When polar Hf0.5Zr0.5O2 with Pca2_1 symmetry in bulk form (ordered alloy, at -1% biaxial strain in its (001) plane) is calculated with TASK on r2SCAN+rVV10 geometries (remark: not checked against measurements), the theoretical VBM–CBM gap is 5.3 eV.

When Ti:HfO2 in the non-polar Pbcn phase, 6.25% Ti on cation sites (coherent with the (111) plane of the polar phase at +2% biaxial strain, in its own most stable orientation, one SQS supercell (Hf30Ti2O64)) is calculated with HSE06 on r2SCAN+rVV10 geometries (remark: not checked against measurements), the theoretical VBM–CBM gap (counting any defect levels) is 5.2 eV.

We ran DFT-LDA on rock salt GaN with Zn on 33.3% of the cation sites and Ta on 16.7% of the cation sites (stress-free, one quasi-random Ga24Zn16Ta8N48 cell) (remark: the same calculation in HSE06 missed its lab check) and found that its theoretical VBM–CBM gap (counting any defect levels) is 1.3 eV.

When monoclinic (P21/c) Hf0.5Zr0.5O2 with Sr on 3.12% of the cation sites and compensating vacancies on 1.56% of the O sites (clamped to the polar phase's (001) plane at +1% biaxial strain, in its own lowest orientation, one quasi-random Zr16Hf15SrO63 cell) is calculated with r²SCAN (remark: not checked against measurements), the theoretical VBM–CBM gap (counting any defect levels) is 4.3 eV.

When polar o-HfO2 with 12.5% of the cations replaced by Fe and 3.12% of the O sites left vacant as compensation (cell and ions relaxed to zero stress, single Hf28Fe4O62 SQS cell) is calculated with HSE (remark: not checked against measurements), the theoretical VBM–CBM gap (counting any defect levels) is 3.6 eV.

We ran r2SCAN+rVV10 on a rutile TiO2 supercell (8 formula units) with 2 Y substituting for Ti and 2 Cl for O (lowest arrangement found, stress-free, space group Imma) (remark: not checked against measurements) and found that its theoretical VBM–CBM gap is 2.5 eV.

When samarium-doped tetragonal HfO2 (space group P42/nmc) with Sm on 12.5% of its cation sites and compensating vacancies on 3.12% of its O sites (cell and ions relaxed to zero stress, single Hf28Sm4O62 SQS cell) is calculated with HSE (remark: not checked against measurements; the tetragonal cell is distorted, and is tetragonal only on average; nearer to cubic than to tetragonal; 4f levels left out), the theoretical VBM–CBM gap (counting any defect levels) is 6.0 eV.

We ran HSE06 on r2SCAN+rVV10 geometries on TiO2 (anatase, 16 f.u.) with Ti partially replaced by 1 Sr and 2 Ta (stress-free C2 structure, lowest-energy arrangement identified) (remark: not checked against measurements) and found that its theoretical VBM–CBM gap is 3.4 eV.

When Ca-substituted perovskite SrTiO3 (4 Ca on Sr sites per 8 formula units) (one quasi-random cell, (001) film clamped to the lattice of SrRuO3, space group Pm) is calculated with HSE06 on r2SCAN+rVV10 geometries (remark: not checked against measurements; for one orientation of the dopants), the theoretical VBM–CBM gap is 3.7 eV.

We ran r2SCAN+rVV10 on polar o-HfO2 with 3.12% of the cations replaced by Ba and 1.56% of the O sites left vacant as compensation (coherent with the (111) plane of the polar phase at -2% biaxial strain, in its own most stable orientation, one SQS supercell (Hf31BaO63)) (remark: not checked against measurements) and found that its theoretical VBM–CBM gap (counting any defect levels) is 4.4 eV.

We ran DFT-LDA on Hf-substituted perovskite SrTiO3 (1 Hf on Ti sites per 4 formula units) (biaxially strained (110) film, ε = +2%, space group P1) (remark: not checked against measurements; for one orientation of the dopants) and found that its theoretical VBM–CBM gap is 2.2 eV.

We ran DFT-LDA on tetragonal (P42/nmc) Hf0.5Zr0.5O2 with Mg on 3.12% of the cation sites and compensating vacancies on 1.56% of the O sites (clamped to the polar phase's (001) plane at -3% biaxial strain, in its own lowest orientation, one quasi-random Zr16Hf15MgO63 cell) (remark: not checked against measurements) and found that its theoretical VBM–CBM gap (counting any defect levels) is 4.0 eV.

We ran HSE06 on r2SCAN+rVV10 geometries on layered hexagonal (held flat) Al0.67Sc0.33N with compensating vacancies on 4.17% of the cation sites and compensating vacancies on 4.17% of the N sites (cell and ions relaxed to zero stress, single Al30Sc16N46 SQS cell) (remark: this method missed its lab check) and found that its theoretical VBM–CBM gap (counting any defect levels) is 2.0 eV.

When t-phase (P42/nmc) HfO2 with La and Sc dopants on 3.12% and 3.12% of the cation sites and compensating vacancies on 1.56% of the O sublattice (cell and ions relaxed to zero stress, single Hf30LaScO63 SQS cell) is calculated with r2SCAN+rVV10 (remark: not checked against measurements; the tetragonal cell is distorted, and is tetragonal only on average), the theoretical VBM–CBM gap (counting any defect levels) is 4.8 eV.

When a 4-layer stack of BN in Ab Bc Ca Ac stacking (site order: bottom to top, uppercase = anion) is calculated with r2SCAN+rVV10 (remark: not checked against measurements), the theoretical VBM–CBM gap is 4.7 eV.

We ran HSE06 on r2SCAN+rVV10 geometries on a 180° domain wall on the (010) plane of Pca2_1 ZrO2 (with the tetragonal pattern reversed and the polar layers in register, which is locally Pbca) (remark: not checked against measurements) and found that its theoretical VBM–CBM gap (of a single domain, on the supercell's k-mesh) is 5.5 eV, its theoretical VBM–CBM gap (with the walls, on the supercell's k-mesh) is 5.5 eV, its valence-band offset relative to a single domain is -0.01 eV and its ΔEc relative to a single domain is -0.06 eV.

When layered hexagonal Al0.75Sc0.25N with Ge donors on 12.5% of the cation sublattice and compensating metal-site vacancies on 4.17% of it, flat layers imposed (cell and ions relaxed to zero stress, single Al28Sc12Ge6N48 SQS cell) is calculated with r²SCAN (remark: the same calculation in HSE06 missed its lab check), the theoretical VBM–CBM gap (counting any defect levels) is 2.5 eV.

When polar orthorhombic ZrO2 with both Si substitution (3.12% of cation sites) and uncompensated O-site vacancies (1.56% of O sites) (stress-free boundary conditions, one quasirandom Zr31SiO63 simulation cell, whole-cell polarization switching that swaps polar and spacer layers) is calculated with HSE06 on r2SCAN+rVV10 geometries, the theoretical VBM–CBM gap (at the transition state) is 2.2 eV.

We ran HSE06 on r2SCAN+rVV10 geometries on the antipolar Pbca phase of Hf0.5Zr0.5O2 with Ga and Ta substituted on 3.12% and 3.12% of the cation sites, respectively (cell and ions relaxed to zero stress, single Hf15Zr15GaTaO64 SQS cell) (remark: not checked against measurements) and found that its theoretical VBM–CBM gap (counting any defect levels) is 5.3 eV.

When (Na, Ga)-codoped w-ZnO with Na on 16.7% and Ga on 16.7% of cation sites (cell and ions relaxed to zero stress, single Zn32Na8Ga8O48 SQS cell) is calculated with HSE (remark: this method missed its lab check), the theoretical VBM–CBM gap (counting any defect levels) is 1.9 eV.

When sphalerite-structure AlN:(Ca,Ti) with 4.17 at.% Ca and 4.17 at.% Ti relative to all cations (cell and ions relaxed to zero stress, single Al44Ca2Ti2N48 SQS cell) is calculated with HSE06 on r2SCAN+rVV10 geometries (remark: this method missed its lab check), the theoretical VBM–CBM gap (counting any defect levels) is 3.1 eV.

When tetragonal (P42/nmc) HfO2 with Si on 3.12% of the cation sites (stress-free, one quasi-random Hf31SiO64 cell) is calculated with DFT-LDA (remark: not checked against measurements), the theoretical VBM–CBM gap (counting any defect levels) is 4.3 eV.

We ran HSE06 on r2SCAN+rVV10 geometries on polar orthorhombic (Pca21) Hf0.5Zr0.5O2 with Gd on 12.5% of the cation sites, Ce on 6.25% of the cation sites and compensating vacancies on 3.12% of the O sites (stress-free, one quasi-random Hf13Zr13Gd4Ce2O62 cell, uniform polarization reversal with oxygen crossing the cation planes, through Pbcm) (remark: the polar phase is strongly distorted; a more distorted form of the stress-free polar phase is lower; 4f levels left out) and found that its theoretical VBM–CBM gap (at the transition state) is 3.6 eV.

When aluminum-doped tetragonal HfO2 (space group P42/nmc) with Al on 12.5% of its cation sites and compensating vacancies on 3.12% of its O sites (coherent with the (001) plane of the polar phase at +2% biaxial strain, in its own most stable orientation, one SQS supercell (Hf28Al4O62)) is calculated with HSE06 on r2SCAN+rVV10 geometries (remark: not checked against measurements; the tetragonal cell is distorted, and is tetragonal only on average), the theoretical VBM–CBM gap (counting any defect levels) is 5.8 eV.

We ran DFT-LDA on sphalerite-structure ZnO:(Na,Sc) with 4.17 at.% Na and 4.17 at.% Sc relative to all cations (cell and ions relaxed to zero stress, single Zn44Na2Sc2O48 SQS cell) (remark: the same calculation in HSE06 missed its lab check) and found that its theoretical VBM–CBM gap (counting any defect levels) is 0.6 eV.

We ran r2SCAN+rVV10 on the 180° domain boundary on (10-10) in wurtzite ZnO (zigzag inversion domain boundary of IDB* type, (0001) biaxial strain of +2%) (remark: not checked against measurements; small changes of the gap are unreliable) and found that its theoretical VBM–CBM gap (of a single domain, on the supercell's k-mesh) is 1.2 eV, its theoretical VBM–CBM gap (with the walls, on the supercell's k-mesh) is 1.2 eV, its valence-band offset relative to a single domain is 0.03 eV and its ΔEc relative to a single domain is 0.02 eV.

When (Ca, Zr)-codoped w-GaN with Ca on 16.7% and Zr on 16.7% of cation sites (cell and ions relaxed to zero stress, single Ga32Ca8Zr8N48 SQS cell) is calculated with DFT-LDA (remark: the same calculation in HSE06 missed its lab check), the theoretical VBM–CBM gap (counting any defect levels) is 1.5 eV.

When anatase TiO2 with 4 Te for Ti in 8 formula units (one quasi-random cell, stress-free, space group P1) is calculated with DD-PBE0 on r2SCAN+rVV10 geometries (remark: not checked against measurements; the anatase cell is partly reconstructed; functionals give different forms of the anatase cell), the theoretical VBM–CBM gap is 3.9 eV.

When antipolar orthorhombic (Pbca) Hf0.5Zr0.5O2 with Ca on 3.12% of the cation sites and compensating vacancies on 1.56% of the O sites (clamped to the polar phase's (001) plane at -2% biaxial strain, in its own lowest orientation, one quasi-random Zr16Hf15CaO63 cell) is calculated with DFT-LDA (remark: not checked against measurements), the theoretical VBM–CBM gap (counting any defect levels) is 3.8 eV.

We ran DFT-LDA on rocksalt Al0.75Sc0.25N co-doped with 4.17% Zn on the cation sublattice and 4.17% O on the anion sublattice (cell and ions relaxed to zero stress, single Al34Sc12Zn2N46O2 SQS cell) (remark: the same calculation in HSE06 missed its lab check) and found that its theoretical VBM–CBM gap (counting any defect levels) is 1.6 eV.

We ran HSE06 on r2SCAN+rVV10 geometries on (La, Al) co-doped Ruddlesden-Popper Sr2TiO4 (2 La on Sr sites and 2 Al on Ti sites per 4 formula units) (lowest arrangement found, stress-free, space group Pmma) (remark: not checked against measurements) and found that its theoretical VBM–CBM gap is 4.8 eV.

When perovskite CaTiO3 with 1 Al_Ti and 1 Nb_Ti substitutions in 8 formula units (most stable ordering identified (P-1), optimized at zero stress) is calculated with HSE06 on r2SCAN+rVV10 geometries (remark: not checked against measurements), the theoretical VBM–CBM gap is 3.7 eV.